Computed values

## reaction Al(N(CH3)2)2(Cp)* → Al(N(CH3)2)2* + (Cp)* on Al-terminated Ni2Al3(10-11)
rev-vdW-DF2 results
remark: this method missed its lab check
E_TS relative to the gas-phase reactant: -2.80 eV

## a single B adatom on bare NiSi(010), in the setting Pnma, whose b is the shortest axis
rev-vdW-DF2 results
remark: not checked against measurements; it lies within the top layers, so is no ordinary adatom; probably depends on the cell's size; the thin slab distorts; the surface is metastable, as it has a lower form
atomic adsorption energy with respect to the isolated atom (negative means binding): -5.861 eV

## zircon (ZrSiO4), (P_Si + Al_Si) complex, charge +1, spin 1/2, about Cs symmetry, nucleus: Al with 4 O at 1.71 to 1.81 Å, part of the defect, 1.81 Å from the atom with the most spin
DD-PBE0 on HSE06 geometries results
spin density integrated over the atom's Voronoi cell: -0.005 electrons

## bixbyite Sc2O3, (V_O + Zr_Sc) complex, ground-state structure at each charge state q
DFT (r2SCAN) results
remark: not checked against measurements
relaxation volume in charge state -1 with the Fermi level at the valence band maximum: 4.1 Å3
relaxation volume (charge state -1, electron reservoir at the CBM): 2.8 Å3
(dE_f/dε_∥)_min over orientations, (001) biaxial strain, tension positive, q = -1, E_F = E_VBM: -73 meV/%
upper bound over defect orientations of the formation energy change per unit tensile biaxial strain in the (001) plane, charge -1, Fermi level at VBM: -15 meV/%
lowest slope of formation energy vs. tensile strain among defect orientations, uniaxial stress along [110], charge -1, Fermi level at the valence band maximum: -41 meV/%
formation energy change per unit tensile strain under [110] uniaxial stress, highest value over orientations, q = -1, E_F at the valence band maximum: -5 meV/%

## interstitial H at the coincidence interface of tetragonal MoSi2(110) with β-Si3N4(0001), one solute atom per 0.53 nm², matched at 3:1 surface cells, rotated by 29.9°, Si3N4 strained by 3.1% and 2.8%
DFT (PBEsol) results
remark: not checked against measurements; an idealized interface, with no sites tried inside the Si3N4
ΔE_seg for the preferred segregation site, vs an interstitial site in bulk MoSi2 (<0 = bound): -1.79 eV

## β-Si3N4(0001) surface with 6.0 NH2/nm² and 6.0 NH/nm², reaction N-H* + N-Ti(OiPr)3* → (N)2Ti(OiPr)2* + iPrOH (later ligand exchange; following N-H* + Ti(OiPr)4 → N-Ti(OiPr)3* + iPrOH; the grafted Ti is bonded to one NH of the surface), lateral cell size 1.50 nm²
r²SCAN+rVV10 results
remark: not checked against measurements
reaction energy to separated products at the most favourable site found: 1.22 eV

## a-InGaO (In:Ga = 1:2), O atom (neighbours Ga at 1.84 Å (which has 4 O), Ga at 1.90 Å (4 O), In at 2.11 Å (5 O); 2.45 Å from the defect) at an O vacancy (charge +2; the missing O was bonded to 2 In and 2 Ga; nearest metals Ga at 2.3 Å, In at 2.4 Å, Ga at 2.4 Å, In at 2.4 Å and Ga at 3.3 Å)
LAK ΔSCF on r²SCAN geometries results
remark: not checked against measurements; a learned potential made the glass; without the cell's charged background, about 0.2 eV higher per unit of positive charge
O 1s core-level binding energy shift relative to the O average in the defect-free film: 0.30 eV

## amorphous In-Ga-Zn oxide (In:Ga:Zn = 1:1:2), Ga atom (bonded to 4 O; 3.00 Å from the defect) at an O vacancy (charge +2; the missing O was bonded to 2 In, 1 Ga and 1 Zn; nearest metals In at 2.3 Å, Zn at 2.5 Å, Ga at 2.8 Å, In at 2.8 Å and Ga at 3.0 Å)
HSE06 on r²SCAN geometries results
remark: such values missed their lab check; a learned potential made the glass
⁷¹Ga quadrupole coupling C_Q (eQV_zz/h): 13.8 MHz

## cubic Y2O3 in Ia-3, #206, Sn_Y defect, Y site with O coordination number 6 and average bond distance 2.28 Å, supercell moment 0 μB for charge -1, 1 μB for charge -2
HISS results
remark: one charge is never the lowest (negative U)
generalised configuration coordinate offset ΔQ between the -1 and -2 charge states: 5.62 amu^½ Å
max. atomic displacement, -1/-2: 0.40 angstrom

## HCl(ads) → Cl(ads) + H(ads) on Al/Co-terminated CoAl(110) with a preadsorbed Cl coverage of 7.7 nm⁻², lateral cell area: 0.91 nm²
rev-vdW-DF2 results
remark: this method missed its lab check on clean surfaces' barriers; any barrier to entering the layer is left out; the saddle is mainly another motion than the bond's breaking
E_TS relative to the gas-phase reactant: 0.10 eV

## one C atom on a suspended h-BN monolayer with a B-centred tetravacancy (the B and its three nearest neighbours removed)
rev-vdW-DF2 on r²SCAN+rVV10 geometries results
remark: r2SCAN+rVV10 missed the one such barrier measured; bonds of the sheet break open; the top is no saddle, but the path's highest minimum; only between two bound sites, not for getting free; leaving the opening costs more; partly strain, at r2SCAN+rVV10's lattice constant
energy barrier for passing through the sheet from the landing site: 0.00 eV

## SiO2/4H-SiC(11-20), Si atom (bonded to 3 O at 1.61 to 1.63 Å and 1 Si at 2.49 Å; 1.4 Å from the defect's centre; 4.6 Å into the amorphous SiO2 from the interface) at an O vacancy (charge 0; 3.9 Å into the amorphous SiO2 from the interface) in a stack
PBEsol ΔSCF on HSE06 geometries results
remark: atoms' shifts narrowly missed their lab check; one small model of the interface; the frozen core made Si's shifts 12% too large in test molecules
Si 2p CLS vs. the same atom with the defect absent: -0.50 eV
initial-state Si 2p binding energy shift relative to the same atom in the defect-free structure: 0.04 eV
Si 2p ΔBE, final-state part (with defect minus without, same atom): -0.54 eV

## rearranged form of amorphous HfO2 with F, then modified (O replaced by 2 F: 0.8 per nm²), recoil ejection of HfF from the surface, HfF kicked collectively along the outward normal, 2 Hf–O + 5 Hf–F bonds to the surface, Hf depth 1.77 Å below the top atom, cell area 1.19 nm², 0 K
DFT (r2SCAN) results
remark: not checked against measurements; a learned potential made the glass
single-point removal energy of neutral HfF with no geometry optimization: 20.72 eV

## the aqueous oxidation of the Ge-Ge bond of GeH(GeH3)2-GeH3 (a cluster model of germanium) by ClO⁻, 3 further explicit waters, etchant at 1 mol/L, one-step oxidation
LC-ωPBE-D3(BJ)/SMD//B3LYP-D4 results
remark: this method missed its lab check; only the oxidant's O transfer was searched, and its Cl transfer may be much faster; ωB97M-V's barriers for Ge and SiGe are far above those from measured etch rates
free energy of activation ΔG_act (25 °C, max. rise from reactants or any prior minimum): 150.4 kJ mol⁻¹
log10(k_Eyring/s⁻¹) per bond at 25 °C with 1 mol/L etchant: -13.6

## wurtzite GaN in P6_3mc, #186, (N_i + Sc_Ga) complex, charge 0, spin 1/2, about C1 symmetry, nucleus: Ga with 4 N at 1.84 to 1.93 Å, 1.84 Å from the atom with the most spin
hybrid DFT (HSE06) results
remark: the isotropic part lacks core polarization
principal value of A(⁶⁹Ga) closest to zero: -65.9 MHz
⁶⁹Ga A-tensor eigenvalue of intermediate magnitude: -70.2 MHz
gallium-69 hyperfine parameter along the principal axis of strongest coupling: -71.5 MHz

## B1 TaC, interstitial fluorine (F_i) diffusion, path: the lowest for long-range travel
DFT (PBEsol) results
remark: not checked against measurements
lowest principal component of the activation elastic dipole tensor, transition state minus the orientation average of the ground state (positive if the crystal expands): 1.5 eV
ΔP_2 (ΔP_1 ≤ ΔP_2 ≤ ΔP_3), principal values of the saddle-point elastic dipole minus the orientation-averaged ground-state dipole, positive = expansive: 3.0 eV
largest principal value of the saddle-point elastic dipole tensor relative to the orientationally averaged ground-state dipole tensor (positive for lattice expansion): 3.0 eV